First-principles data

Compound  Symmetry  Functional  Bare intraband plasma frequency ħω_p [eV]  Minimum unscreened ħω_p over polarizations [eV]  Lowest bulk plasmon energy [eV]  −Re(ε)/Im(ε) at a wavelength of 633 nm  Total solar absorptance of an opaque surface [%]  Luminous transmittance of a 10 nm thick film [%]
LaPdGa5  P4/mmm  r2SCAN  5.57  4.58  13.57  0.35  33  17